| compound | symmetry | theory | result |
|---|---|---|---|
| AgCu₂SbO₄ | P2/c | r2SCAN+rVV10 | cell volume per atom 13.1 A^3/atom |
| Au₆AlSi | P1̄ | r2SCAN | ΔHf -0.09 eV/atom |
| Ba₂Mn₂BeAs₂Te₂ | P4̄m2 | HSE06 | theoretical electronic band gap 1.23 eV |
| Ca₂Fe₆O₁₁ | R3̄m | r2SCAN | site magnetic moment (max.) 3.44 Bohr magnetons; magnetization 0.00 T; magnetic energy difference ΔE = E_other − EFM (lowest-energy other order) -415 meV per magnetic atom |